Computed values

1. Na2Cu4S3 (C2/m), +2.4% biaxial strain in the (010) plane: r2SCAN meta-GGA strain energy Es 5.894 meV per atom, mean biaxial stress (tension positive) 2.253 GPa